HSE06 hybrid DFT run on Y2Ag2Al3 (C2/m) finished: formation energy = -0.4 eV atom⁻¹